Computed values

When the Mg_Al-Mg_Al associate in wurtzite AlN (space group P6₃mc, hexagonal) (charge 0, spin 1, about Cs symmetry, nucleus: N with 2 Al at 1.87 Å and 2 Mg at 2.02 to 2.19 Å, with the most spin) is calculated with HSE06 hybrid DFT, the principal ¹⁴N hyperfine value (smallest in size) is -8.77 MHz, the principal ¹⁴N hyperfine value (middle in size) is -9.22 MHz, the principal ¹⁴N hyperfine value (largest in size) is 40.4 MHz and the core-polarization part of the isotropic ¹⁴N hyperfine coupling is -16.4 MHz.